MgFeZn in No. 74 was studied in r2SCAN, where its average QTAIM charge of Mg equals 1.54 e, its average QTAIM charge of Fe equals -0.70 e and its average QTAIM charge of Zn equals -0.83 e.